Simulation summary

Pb2SeO4F2 (C2/c, #15)
functional: r2SCAN
average electron effective mass: 1.06 mₑ

L10 AuCu (P4/mmm, #123), Sc replacing Cu (ScCu), 1 in 16
functional: r2SCAN
lattice parameter a: 2.937 Å
c-axis length: 3.431 Å
⟨d⟩ from the doped site to its 12 NNs: 2.821 Å
per-atom volume change ΔV/V_0: 1.898 %

PdP2S6 (C2, #5), atomically thin sheet, 3 layers
functional: LDA
E_vac − E_CBM: 5.52 eV

(100) HfGeO4 surface (P-421m, #113), 6.9 Å film
functional: TASK
E_vac − E_CBM: 2.83 eV

HfNbTi2O8 (Pmm2), N substituting for O (site 8 of 8), 1 in 16
functional: r2SCAN
lattice parameter a: 3.915 Å
unit-cell edge length b: 3.869 Å
c-axis length: 9.912 Å
⟨d⟩ from the doped site to its 3 NNs: 1.970 Å
per-atom volume change ΔV/V_0: 0.391 %

scandium palladium silicide (Sc6PdSi2) (P-62m, #189)
functional: SevenNet-l3i5 (machine-learned potential)
formation energy: -0.63 eV atom⁻¹

TiAl3-type Pd3In, Sb replacing Pd (SbPd) (site 2 of 2), 1 in 24
functional: PET-OMat-S (machine-learned potential)
energy of substitution: 0.44 eV

magnesium copper tin selenide (MgCu2SnSe4) (P-42m, #111), S replacing Se (SSe), 1 in 16
functional: LDA
remark: doubtful: it includes the strain energy of another functional's geometry
energy of substitution: -0.42 eV

Cu7Al intermetallic (Fm-3m, #225), Zn replacing Al (ZnAl), 1 in 4
functional: HSE06
energy of substitution: 0.54 eV

potassium gold phosphide (K2AuP) (Cmcm, #63), Se replacing P (SeP), 1 in 8
functional: HSE06
remark: doubtful: it includes the strain energy of another functional's geometry
energy of substitution: -0.08 eV

Ru2Rh2NiAl5 intermetallic (P4mm, #99), (110) face, 6.3 Å film
functional: HSE06
near-Fermi-level density of states (DOS, window half-width ≈ 0.2 eV): 0.301 states/eV per atom

YZrCo2 intermetallic (P4/mmm, #123), (110) face, 6.8 Å film
functional: HSE12s
remark: doubtful
magnetization M: 0.43 μB per atom